{"formula": "YNi2Al", "sg": "Pmma", "xc": "r²SCAN", "ε″ (interband, 0.5 eV)": 79, "ε″ (interband, 0.75 eV)": 55, "ε″ (interband, 1 eV)": 40, "ε″ (interband, 1.25 eV)": 31, "ε″ (interband, 1.5 eV)": 25, "ε″ (interband, 2 eV)": 16}
{"formula": "SrY2AgAu2In3", "sg": "Amm2", "xc": "r²SCAN", "ε″ (interband, 0.5 eV)": 24, "ε″ (interband, 0.75 eV)": 31, "ε″ (interband, 1 eV)": 49, "ε″ (interband, 1.25 eV)": 36, "ε″ (interband, 1.5 eV)": 27, "ε″ (interband, 2 eV)": 19}
{"formula": "Ca3Pt9B2As", "sg": "P-3m1", "xc": "r²SCAN", "ε″ (interband, 0.5 eV)": 46, "ε″ (interband, 0.75 eV)": 41, "ε″ (interband, 1 eV)": 36, "ε″ (interband, 1.25 eV)": 30, "ε″ (interband, 1.5 eV)": 27, "ε″ (interband, 2 eV)": 23}
{"formula": "YMgRh2", "sg": "Fm-3m", "xc": "r²SCAN", "ε″ (interband, 0.5 eV)": 6.2, "ε″ (interband, 0.75 eV)": 48, "ε″ (interband, 1 eV)": 46, "ε″ (interband, 1.25 eV)": 35, "ε″ (interband, 1.5 eV)": 19, "ε″ (interband, 2 eV)": 17}
{"formula": "NiPdGa2", "sg": "P21", "xc": "r²SCAN", "ε″ (interband, 0.5 eV)": 46, "ε″ (interband, 0.75 eV)": 45, "ε″ (interband, 1 eV)": 27, "ε″ (interband, 1.25 eV)": 26, "ε″ (interband, 1.5 eV)": 28, "ε″ (interband, 2 eV)": 26}
{"formula": "Sr8IrGa2", "sg": "C2/m", "xc": "r²SCAN", "ε″ (interband, 0.5 eV)": 37, "ε″ (interband, 0.75 eV)": 34, "ε″ (interband, 1 eV)": 20, "ε″ (interband, 1.25 eV)": 18, "ε″ (interband, 1.5 eV)": 18, "ε″ (interband, 2 eV)": 14}
{"formula": "Sc2GeS", "sg": "R-3m", "xc": "r²SCAN", "ε″ (interband, 0.5 eV)": 19, "ε″ (interband, 0.75 eV)": 14, "ε″ (interband, 1 eV)": 15, "ε″ (interband, 1.25 eV)": 16, "ε″ (interband, 1.5 eV)": 16, "ε″ (interband, 2 eV)": 14}
{"formula": "YTiAs2", "sg": "R-3m", "xc": "r²SCAN", "ε″ (interband, 0.5 eV)": 101, "ε″ (interband, 0.75 eV)": 24, "ε″ (interband, 1 eV)": 11, "ε″ (interband, 1.25 eV)": 9.4, "ε″ (interband, 1.5 eV)": 10, "ε″ (interband, 2 eV)": 12}